With DFT-HSE06, we obtain for boron on the germanium site (BGe) (site 3 of 10) in monoclinic Sn2Ge5 [Cm, monoclinic] (1 of 30 replaced) a DOS near E_F (about ±0.4 eV) of 0.085 states/eV per atom. Calculations on trigonal Mo2WTaC4 [P3m1, trigonal] with DFT-r2SCAN yield a cell volume per atom of 10.6 Å^3/atom.